According to PBEsol, CdSe [Fm-3m] (remark: doubtful) has a density of electronic states g(E) within roughly 0.4 eV on either side of the Fermi level of 0.183 states/eV per atom.
According to r2SCAN, AgSbTe2 [R-3m] has a density of electronic states g(E) within roughly 0.4 eV on either side of the Fermi level of 0.193 states/eV per atom.
At the PBE level, a neutral Sn interstitial (Sn_{i}) in AgSn2 [Fm-3m, no. 225] (24 atoms per supercell) shows a density of electronic states g(E) within roughly 0.4 eV on either side of the Fermi level of 0.434 states/eV per atom.
According to GFN1-xTB (tight binding), a N-for-Si substitution (NSi) (next to 1 C) in Si7C [P-43m, no. 215] (sublattice concentration 1/28) has a density of electronic states g(E) within roughly 0.4 eV on either side of the Fermi level of 0.214 states/eV per atom.
At the LDA level, an In-for-Zn substitution (In_{Zn}) in VZn3 [Pm-3m, no. 221] (sublattice concentration 1/24) shows a density of electronic states g(E) within roughly 0.4 eV on either side of the Fermi level of 0.452 states/eV per atom.
At the revPBE level, InGaNAs [P3m1, no. 156] shows a density of electronic states g(E) within roughly 0.4 eV on either side of the Fermi level of 0.274 states/eV per atom.
At the LDA level, a P-for-S substitution (PS) (site 4 of 4) in Mo3NbS8 [P-6m2, no. 187] (with 12.5% phosphorus) (remark: doubtful) shows a density of electronic states g(E) within roughly 0.4 eV on either side of the Fermi level of 0.385 states/eV per atom.
According to rev-vdW-DF2, TiPt3Si4 [Pm, no. 6] has a density of electronic states g(E) within roughly 0.4 eV on either side of the Fermi level of 0.499 states/eV per atom.
According to PBE, a neutral Au-site vacancy (VAu) in Au2InGa2 [P63/mmc, no. 194] (30 atoms per supercell) has a density of electronic states g(E) within roughly 0.4 eV on either side of the Fermi level of 0.408 states/eV per atom.
According to r2SCAN, tetragonal SrRuO3 [I4/mcm, no. 140] has a density of electronic states g(E) within roughly 0.4 eV on either side of the Fermi level of 0.287 states/eV per atom, a spin polarization near E_F of -72.16 % and a largest atomic spin magnetic moment of 1.437 μ_B. Measurements on SrRuO3 (perovskite, Pnma) find an ordered moment of 1.4 μB (for Ru, neutron diffraction).
According to PBE+D3(BJ), LiMg2Ga [Fm-3m, no. 225] has a density of electronic states g(E) within roughly 0.4 eV on either side of the Fermi level of 0.269 states/eV per atom.
According to LDA, a neutral C interstitial in LuThAl6 [P-6m2] (24-atom cell) has a density of electronic states g(E) within roughly 0.4 eV on either side of the Fermi level of 0.430 states/eV per atom.